Computed values

BSE on r2SCAN predicts that O4Y2 (#12) has a X-ray linear dichroism (XLD) at the oxygen K edge of 1.64 Mb and a BSE core-exciton binding energy of the first O K-edge peak of 0.9 eV. BSE on r2SCAN predicts that Ba2ClInO3 (#129) has a X-ray linear dichroism (XLD) at the oxygen K edge of 2.00 Mb and a BSE core-exciton binding energy of the first O K-edge peak of -0.2 eV. BSE on r2SCAN predicts that Dy3BiO3 (C2/m) has a X-ray linear dichroism (XLD) at the oxygen K edge of 2.36 Mb and a BSE core-exciton binding energy of the first O K-edge peak of 0.3 eV. BSE on r2SCAN predicts that Ba3Cl2In2O5 (#139) has a X-ray linear dichroism (XLD) at the oxygen K edge of 1.47 Mb and a BSE core-exciton binding energy of the first O K-edge peak of -2.1 eV. BSE on r2SCAN gives NdO9P3 (#20) a X-ray linear dichroism (XLD) at the oxygen K edge of 3.56 Mb and a BSE core-exciton binding energy of the first O K-edge peak of 0.5 eV. BSE on r2SCAN predicts that Cd2Na2O6Te (#12) has a X-ray linear dichroism (XLD) at the oxygen K edge of 1.97 Mb and a BSE core-exciton binding energy of the first O K-edge peak of 0.9 eV. BSE on r2SCAN predicts that La2O6S (#15) has a X-ray linear dichroism (XLD) at the oxygen K edge of 1.86 Mb and a BSE core-exciton binding energy of the first O K-edge peak of 1.1 eV. BSE on r2SCAN gives FO3PRb2 (#62) a X-ray linear dichroism (XLD) at the oxygen K edge of 4.55 Mb and a BSE core-exciton binding energy of the first O K-edge peak of 0.9 eV. BSE on r2SCAN gives AuNaO2 (#63) a X-ray linear dichroism (XLD) at the oxygen K edge of 5.48 Mb and a BSE core-exciton binding energy of the first O K-edge peak of 1.8 eV. BSE on r2SCAN gives SrZrO3 (Pnma) a X-ray linear dichroism (XLD) at the oxygen K edge of 1.45 Mb and a BSE core-exciton binding energy of the first O K-edge peak of 0.4 eV. BSE on r2SCAN predicts that InO4V (#63) has a X-ray linear dichroism (XLD) at the oxygen K edge of 3.25 Mb and a BSE core-exciton binding energy of the first O K-edge peak of 2.7 eV. BSE on r2SCAN predicts that alpha-Hf2O(PO4)2 (C2/m) has a X-ray linear dichroism (XLD) at the oxygen K edge of 1.59 Mb and a BSE core-exciton binding energy of the first O K-edge peak of 1.9 eV. BSE on r2SCAN predicts that K2Pb2Ge2O7 (P-3) has a X-ray linear dichroism (XLD) at the oxygen K edge of 1.80 Mb and a BSE core-exciton binding energy of the first O K-edge peak of 0.3 eV. BSE on r2SCAN predicts that Ba8In8O19 (#8) has a X-ray linear dichroism (XLD) at the oxygen K edge of 2.29 Mb and a BSE core-exciton binding energy of the first O K-edge peak of -2.5 eV. BSE on r2SCAN gives La2MgNiO6 (#12) a X-ray linear dichroism (XLD) at the oxygen K edge of 2.56 Mb and a BSE core-exciton binding energy of the first O K-edge peak of 1.5 eV. BSE on r2SCAN gives wolframite-type O4ScTa (#13) a X-ray linear dichroism (XLD) at the oxygen K edge of 2.06 Mb and a BSE core-exciton binding energy of the first O K-edge peak of 1.7 eV. BSE on r2SCAN predicts that K2O9Ti4 (#12) has a X-ray linear dichroism (XLD) at the oxygen K edge of 3.34 Mb and a BSE core-exciton binding energy of the first O K-edge peak of 1.0 eV. BSE on r2SCAN gives Tl2TiO3 (Pnma) a X-ray linear dichroism (XLD) at the oxygen K edge of 3.05 Mb and a BSE core-exciton binding energy of the first O K-edge peak of 0.0 eV. BSE on r2SCAN gives H6O6Sr2Zn (#14) a X-ray linear dichroism (XLD) at the oxygen K edge of 2.57 Mb and a BSE core-exciton binding energy of the first O K-edge peak of -0.3 eV. BSE on r2SCAN predicts that orthorhombic Ba2O4Si has a X-ray linear dichroism (XLD) at the oxygen K edge of 1.71 Mb and a BSE core-exciton binding energy of the first O K-edge peak of 0.7 eV. BSE on r2SCAN predicts that two-layer pseudowollastonite (CaSiO3) (C2/c) has a X-ray linear dichroism (XLD) at the oxygen K edge of 2.526 Mb and a BSE core-exciton binding energy of the first O K-edge peak of 0.6 eV. BSE on r2SCAN gives Dy3O3Sb (#12) a X-ray linear dichroism (XLD) at the oxygen K edge of 2.28 Mb and a BSE core-exciton binding energy of the first O K-edge peak of 0.3 eV. BSE on r2SCAN predicts that TmBi2O4Cl (P4/mmm) has a X-ray linear dichroism (XLD) at the oxygen K edge of 1.06 Mb and a BSE core-exciton binding energy of the first O K-edge peak of -1.5 eV. BSE on r2SCAN predicts that Mg4ZnO5 (I4/m) has a X-ray linear dichroism (XLD) at the oxygen K edge of 0.69 Mb and a BSE core-exciton binding energy of the first O K-edge peak of -0.4 eV.